Computed values

* monoclinic Na(HF)2F·H2O [Cc, #9]: r2SCAN+rVV10 calculated excess of a free layer's least direct gap over its band gap 0.02 eV, depth of a free layer's highest filled level below the vacuum's 8.30 eV, step in the vacuum level across a free layer 0.00 eV, calculated excess of a free layer's band gap over the crystal's 0.54 eV, net moment of a free layer 0 μB per nm²
* orthorhombic Mn2FeCo3Si3 [Amm2, #38]: DFT-r2SCAN magnetic moment 1.25 μB per atom
* cubic Li3AlN2 [Pn-3m, #224]: DFT-r2SCAN density 2.51 g/cm³, cohesive energy 3.76 eV/atom; vs measured: Li3AlN2 (cubic, Ia-3): density 2.33 g/cm³ (experimental)
* β-Li3PO4 [Pmn2_1, #31], gap: HSE06, wavelength: 589, thickness: 500: r2SCAN with independent particles and HSE06's gap electronic permittivity by independent particles 2.43